[r²SCAN] V-Zn compound V3Zn (space group Pm-3n): mean atomic volume = 13.8 Å³/atom
[r²SCAN] NiNb2N4 (nickel niobium nitride) (space group C2/m): computed VBM–CBM gap = 0.75 eV
[r²SCAN] VMoCoAgZnSi (space group P1): mean atomic volume = 13.4 Å³/atom
[r²SCAN] Hf2Co3As (hafnium cobalt arsenide) (space group P63/mmc): crystal density = 12.34 g/cm³, energy relative to competing phases = 122 meV atom⁻¹, cohesive energy (E_coh) = 5.40 eV/atom, electronic density of states at the Fermi level N(EF) = 0.51 per eV per atom
[r²SCAN+rVV10] Ti5As2 (space group P4/mmm): net magnetization = 0.00 μ_B/atom
[r²SCAN+rVV10] NiPt2CuGe4 (nickel platinum copper germanide) (space group P2/m): bulk modulus B0 = 157 GPa
[r²SCAN+rVV10] TaTe2 (tantalum telluride) (space group C2/m), without spin polarization: crystal density = 9.09 g/cm³, cohesive energy (E_coh) = 4.86 eV/atom, electronic density of states at the Fermi level N(EF) = 0.45 per eV per atom [measured: TaTe2 (phase not stated): density 9.4 g/cm³ (monoclinic)]
[r²SCAN] Cu2ScAlO4 (copper scandium aluminum oxide) (space group P63/mmc): E_form = -2.12 eV/atom